Simulation summary

Within r2SCAN, an O atom (bonded to 2 In and 2 Zn; 3.83 Å from the defect) at interstitial H (charge -1; as a hydroxyl; nearest metals Zn at 2.4 Å, In at 2.5 Å, In at 2.5 Å, In at 2.6 Å and Ga at 2.9 Å) in a-InGaZnO4 (low density, 5.53 g/cc) (remark: such values missed their lab check; a learned potential made the glass; it may ionize in a larger cell; metals trap two of the electrons, and in HSE06 such forms are almost never as stable as charge +1) is found to have a ¹⁷O quadrupole coupling C_Q (eQV_zz/h) of 2.42 MHz and an electric field gradient asymmetry parameter of 0.79.